Task: estimate the PBEsol result for rhombohedral cadmium zinc sulfide CdZn4S5 [R3m, rhombohedral] (biaxially strained by -2.4% in the (0001) plane).
Answer: energy relative to the unstrained structure 11.00 meV/atom and mean in-plane normal stress in the tension-positive convention -3.521 GPa

Q: What does PET-MAD-S 1.6 (machine-learned potential) give for trigonal WSiC2 [P3m1, trigonal]?
A: The VRH shear modulus G is 106.9 GPa, the Young's modulus (Voigt–Reuss–Hill average) is 279.4 GPa, the stiffness matrix element C11 is 406.8 GPa, the stiffness matrix element C12 is 156.9 GPa, the stiffness matrix element C13 is 135.7 GPa and the stiffness matrix element C33 is 511.4 GPa.

Q: What does MACE-MPA-0 (machine-learned potential) give for monoclinic AgMnAsS3 [Cc, monoclinic] (remark: not the ground state; without LO-TO splitting)?
A: The highest optical phonon frequency at Γ is 350 cm⁻¹.

Q: What does PBEsol give for trigonal cadmium(II) fluoride (CdF2) [P3121, trigonal]?
A: The reciprocal of the direction-averaged inverse hole effective mass is 1.695 m_e.

Task: estimate the PW91 result for trigonal trimagnesium diphosphide (Mg3P2) [P-3m1, trigonal].
Answer: frequency of the lowest Γ-point optical mode (negative values denote imaginary frequencies) 168.0 cm⁻¹

Task: estimate the r2SCAN result for monoclinic GeSi11 [Cm, monoclinic] (biaxially strained by -1.6% in the (001) plane).
Answer: longest Si–neighbour distance in the first coordination sphere 2.385 angstrom and εzz (z normal to the (001) plane) 0.985 %

Task: estimate the PBE result for monoclinic lead cadmium telluride PbCdTe2 [Cm, monoclinic].
Answer: electron effective mass 0.78 m_e

Task: estimate the r2SCAN result for a 2D sheet of Bi2Se2Te (+2% in-plane biaxial strain).
Answer: electron affinity (EA) 5.00 eV

Q: What does revTPSS give for trigonal Ga3NPAs [P3m1, trigonal] (using the Al3NPAs cell parameters)?
A: The calculated band-gap energy is 0.00 eV.

Task: estimate the PBE result for monoclinic indium gallium arsenide In2Ga5As7 [Cm, monoclinic] (Cm ordering, 33% unlike pairs).
Answer: heat of formation -0.31 eV atom⁻¹

Q: What does r2SCAN give for trigonal SnSi7C4Ge4 [P3m1, trigonal] (at 10 GPa) (remark: doubtful: the cells may differ in a second way, such as a distortion that only some of them made, so their differences needn't come from the stated change)?
A: The density of states N(E) averaged over approximately EF ± 0.4 eV is 0.260 states/eV per atom.

Task: estimate the r2SCAN result for monoclinic vanadium tantalum tungsten carbide V2TaWC4 [C2/m, monoclinic].
Answer: density of states N(E) averaged over approximately EF ± 0.2 eV 0.417 states/eV per atom